Calculated properties

crystal, space group, theory, shear modulus μ [GPa], elastic modulus [GPa], Poisson's ratio, ρ_calc [g/cm^3], bulk modulus [GPa], elastic anisotropy index Aᵁ
Tb8Rh5C12, #12, r2SCAN, 62.4, 160, 0.28, 8.71, 117, 0.48